VOF2 [P1] by r2SCAN -> calculated maximum gap around the Fermi energy 0.628 eV, calculated occupied-unoccupied gap 0.628 eV
Ta4Pt5Ge5 [P1], Bi substituting for Ge (9-fold site), 1 in 10 by HSE06 -> calculated maximum gap around the Fermi energy 1.571 eV, calculated occupied-unoccupied gap 0.000 eV
ordered Ge₀.₆Si₀.₄ [Imm2] by HSE06 -> calculated maximum gap around the Fermi energy 0.909 eV, calculated occupied-unoccupied gap 0.909 eV [experimental value: Ge0.6Si0.4 (alloy, amorphous): optical gap 1.53 eV (film, hydrogenated (about 10 at.% H), E04 gap (absorption 10^4 cm-1), photothermal deflection spectroscopy)]
In₂SSe₂ [I4₁md], substitutional Ti impurity at the In site, 1 of 12 replaced by HSE06 (remark: doubtful) -> calculated maximum gap around the Fermi energy 1.794 eV
CuHg2GaS4 [I-4] by HSE06 -> calculated maximum gap around the Fermi energy 0.992 eV, calculated occupied-unoccupied gap 0.992 eV
BaCs₂I₄ [C2/m], neutral Cs vacancy, calculated in a cell of 28 atoms by r2SCAN+D4 (remark: doubtful: the moment doesn't fit the electron count, so bands are partly filled on this k-mesh) -> calculated maximum gap around the Fermi energy 3.858 eV, calculated occupied-unoccupied gap 0.000 eV
Mo₃Ta₂S₁₀, isolated sheet by PBEsol (remark: doubtful: it relaxed to a cell whose proportions differ from the given one's by over 8%) -> calculated maximum gap around the Fermi energy 1.319 eV, calculated occupied-unoccupied gap 0.000 eV
MgSeO₄ [Pnma], substitutional Zn impurity at the Mg site, 1 of 8 replaced by DSH -> calculated maximum gap around the Fermi energy 8.222 eV, calculated occupied-unoccupied gap 8.222 eV
In₂Rb₄S₅ [P1̄], substitutional N impurity at the S site (site 3 of 5), N doping level: 5% by HSE06 -> calculated maximum gap around the Fermi energy 2.377 eV, calculated occupied-unoccupied gap 2.377 eV, cell spin magnetic moment 1 μ_B, maximum local spin moment 0.784 μ_B
CuAg₂AsO₄ [P1], substitutional Cd impurity at the Cu site, Cd doping level: 12.5% by r2SCAN+D4 -> calculated maximum gap around the Fermi energy 0.242 eV, calculated occupied-unoccupied gap 0.000 eV
FeRuTe₄ [P2/m] by r2SCAN -> calculated maximum gap around the Fermi energy 0.423 eV, calculated occupied-unoccupied gap 0.423 eV
YLaLi₂Te₄ [P2/m], neutral Li-on-Y antisite defect, calculated in a cell of 32 atoms by r2SCANh (remark: doubtful: a hybrid seldom loses a moment, so this one has probably kept a false state from its start) -> calculated maximum gap around the Fermi energy 1.757 eV, calculated occupied-unoccupied gap 0.000 eV, cell spin magnetic moment 0.000 μ_B, maximum local spin moment 0.000 μ_B